Q: What does r2SCAN+rVV10 give for GaSiAsSe (space group P3m1, no. 156) (600 K)?
A: The wavenumber below which vibrational modes carry 50% of the heat current is 57 cm⁻¹ and the wavenumber below which vibrational modes carry 90% of the heat current is 124 cm⁻¹.

Q: What does r2SCAN+U give for LaNiTeO6 (space group C2, no. 5) (300 K)?
A: The wavenumber below which vibrational modes carry 50% of the heat current is 64 cm⁻¹ and the wavenumber below which vibrational modes carry 90% of the heat current is 189 cm⁻¹.

Task: estimate the r2SCAN result for magnesium metastannate (space group R3c, no. 161) (300 K).
Answer: wavenumber below which vibrational modes carry 50% of the heat current 77 cm⁻¹ and wavenumber below which vibrational modes carry 90% of the heat current 154 cm⁻¹

Task: estimate the r2SCAN+U+rVV10 result for Rb3Mn2Br2Cl5 (space group I4/mmm, no. 139) (300 K).
Answer: wavenumber below which vibrational modes carry 50% of the heat current 41 cm⁻¹ and wavenumber below which vibrational modes carry 90% of the heat current 174 cm⁻¹